Calculated properties

atom of beryllium migrating along Si(0)–Si(II)–O at the model A (001) Si–SiO2 interface (entry 3, 2.40 Å Si–Si bond, 126° Si–O–Si angle) | PET-MAD (a learned potential) | reaction energy ΔE for the diffusion step -1.54 eV | activation barrier Ea for the diffusion jump 0.477 eV